SnGe2Si3N8 (C2/m, monoclinic), ε_[100] = +2.4%, uniaxial | PBEsol | lowest ω_opt(Γ) (< 0 if imaginary) 109.5 cm-1
CdPbAs2 (Aem2, orthorhombic) | PET-OMAD-S (machine-learned potential) | V/N 29.5 Å³ per atom